We ran LAK on r2SCAN geometries on an In atom (bonded to 5 O; 3.18 Å from the defect) at interstitial H (charge +1; as a hydroxyl; nearest metals Zn at 2.2 Å, Zn at 2.4 Å, Zn at 2.4 Å, Ga at 2.6 Å and Zn at 2.8 Å) in amorphous indium gallium zinc oxide with an atomic ratio of In:Ga:Zn = 1:3:6 (remark: such values missed their lab check, which had only other elements; a learned potential made the glass; includes a lasting rearrangement of the glass) and found that its quadrupole coupling C_Q of ¹¹⁵In is 256 MHz.
When a 3-atom Mo cluster on Si(100)-(2×1), with one Cl on each dimer atom (lowest form found, including any reaction with the surface) is calculated with rev-vdW-DF2 (remark: the same calculation in r2SCAN+rVV10 missed its lab check; it reacts with the surface, and a lower structure may well be missing), the energy per atom relative to the bulk metal is 1.58 eV and the binding energy per atom against free atoms (positive if bound) is 5.18 eV.
We ran DD-PBE0 on r2SCAN geometries on an extra Rh atom in hydrogenated amorphous silicon nitride (SiN:H) with 20% H (charge -1, Fermi level at mid-gap, mean over cells' lowest sites) (remark: not checked against measurements; the glass is a bond-switching model; the glass settled further in some cells) and found that its solution energy (against a free Rh atom) is -3.07 eV.
We ran optB88-vdW//rev-vdW-DF2 on AlHCl2(a) → AlCl2(a) + H(a) on NiAl(110)-Al/Ni (remark: the same calculation in rev-vdW-DF2 missed its lab check) and found that its activation barrier from the adsorbed reactant is 0.07 eV and its energy of the transition state relative to the gas-phase reactant is -1.78 eV.
When MoOCl4 adsorbed on a full inhibitor layer of trimethoxy(propyl)silane (bound by Si(nPr)(OMe)3 + H* → SiC5H13O2* + CH4O; 2.8 per nm²) on a-SiO2 (4.1 OH/nm²) (1.45 nm² cell) is calculated with optB88-vdW//r2SCAN+rVV10 (remark: not checked against measurements; one patch of a glass that a learned potential made; the slab has a lower form), the molecular adsorption energy (negative if bound) is -0.67 eV.
We ran DD-PBE0 on a-InGaZnO4 + 1 H2O (incorporated molecularly or as 2 OH) (at a site beside a void where it rests at charge 0 as two hydroxyls, with O bonded to Ga at 1.83 Å, Zn at 1.92 Å, and O bonded to Ga at 1.91 Å, In at 2.11 Å) (remark: a learned potential made the glass; not checked against measurements, and a related check on crystals missed; one site in one model; includes a lasting rearrangement of the glass) and found that its energy as two hydroxyls less that as the whole molecule is -0.66 eV.
We ran r2SCAN+rVV10 on the reaction SiH3* → SiH* + H2(g) (elimination from an adsorbed fragment; the group's H leaves with one of its own H atoms) at the two atoms of one dimer (Ge-SiH3 and Ge-H) on otherwise H-covered Si(001)-2×1 (2.36 nm² cell) (remark: other bonds change too) and found that its zero-point correction to the reaction energy (to the separated products) is -0.17 eV.
We ran PBEsol (partly with r2SCAN force constants) + T-matrix and Boltzmann transport on tin-site calcium in cassiterite (tin dioxide) (charge -2, no free-carrier scattering, averaged over directions) (remark: the same calculation in r2SCAN missed its lab check on dopants that give free carriers; the defect's scattering is probably a little low) and found that its lattice thermal conductivity at 300 K (1e17 defects/cm³) is 38.4 W/(m K), its lattice thermal conductivity at 300 K (1e18 defects/cm³) is 38.3 W/(m K), its lattice thermal conductivity at 300 K (1e19 defects/cm³) is 37.3 W/(m K), its lattice thermal conductivity at 300 K (1e20 defects/cm³) is 30.9 W/(m K) and its lattice thermal conductivity at 300 K (1e21 defects/cm³) is 16.3 W/(m K).
We ran B2GP-PLYP-D3(BJ)//ωB97X-D3(BJ) on the gas-phase dissociation InCl(NMe2) → In(NMe2) + Cl (remark: not checked against measurements) and found that its bond dissociation energy at 0 K is 2.36 eV.
When Y-substituted InAs (F-43m, In-site dopant fraction 6.25%, dopant concentration 1.1×10²¹ cm⁻³) (periodic array of neutral dopants, at the undoped r2SCAN+rVV10 lattice, no spin-orbit coupling) is calculated with LAK on r2SCAN geometries (remark: not checked against measurements), the shift of the valence band edge on doping (aligned at the host's cores) is -0.127 eV, the spectral weight kept by the valence band edge is 93 %, the share of the valence band edge on Y is 4.4 %, the shift of the conduction band edge on doping (aligned at the host's cores) is 0.185 eV, the spectral weight kept by the conduction band edge is 90 % and the share of the conduction band edge on Y is 1.1 %.
We ran PBE0-D3(BJ)//ωB97X-D3(BJ) on the dissociative attachment process e + MoCl2Br3 → Cl⁻ + MoClBr3 in the gas phase (remark: not checked against measurements) and found that its thermochemical threshold energy at 0 K is -1.68 eV.
We ran r2SCAN on HSE06 geometries on hafnium-site tin in monoclinic hafnium oxide (space group P21/c, No. 14) (charge +1, spin 1/2, about C1 symmetry, nucleus: Hf with 7 O at 2.04 to 2.24 Å, 2.24 Å from the atom with the most spin) (remark: the isotropic part lacks core polarization) and found that its isotropic ¹⁷⁷Hf hyperfine coupling a is -13.0 MHz and its axial ¹⁷⁷Hf hyperfine coupling b (A∥ = a + 2b) is -0.56 MHz.
We ran DFT (r2SCAN) on slip by 1/6[11-2] on (111) in Ni3Ga (space group Pm-3m) (between atomic planes 2.04 Å apart) and found that its slip vector length is 1.443 Å.
When a Zn atom (bonded to 4 O at 1.89 to 2.14 Å; 2.4 Å from the defect's centre; 6.8 Å into the amorphous InGaZnO4 from the interface) at an O vacancy (charge +2; 6.5 Å into the amorphous InGaZnO4 from the interface) in a stack of amorphous HfO2 on amorphous InGaZnO4 is calculated with r2SCAN ΔSCF on HSE06 geometries (remark: atoms' shifts narrowly missed their lab check; one small model of the interface), the core-level Zn 2p binding-energy shift (relative to the mean line inside the amorphous InGaZnO4 without the defect) is 0.96 eV.
When one triplet O2 molecule in HfSiO4 in the amorphous state is calculated with rev-vdW-DF2 on r2SCAN+rVV10 geometries (remark: not checked against measurements; a learned potential made the glass; the search can miss sites where the gas takes an electron or reacts; in some cells the energy may include a settling of the glass), the barrier to permeation (highest point of the easiest path through the glass, relative to the free gas, median over 5 cells) is 1.50 eV and the barrier to diffusion (highest point of the easiest path through the glass, relative to the lowest site, median over 5 cells) is 1.53 eV.
We ran harmonic transition-state theory on optB88-vdW//rev-vdW-DF2 on CHCCHCH(C)O* dissociation into CHCCH* and CCHO* on Mo(111) (remark: the same calculation in rev-vdW-DF2 missed its lab check on barriers) and found that its log10 of the forward rate constant in s⁻¹ (200 °C) is 7.0, its log10 of the forward rate constant in s⁻¹ (300 °C) is 8.1, its log10 of the forward rate constant in s⁻¹ (400 °C) is 8.9 and its log10 of the backward rate constant in s⁻¹ (300 °C, per site at unit coverages) is 0.8.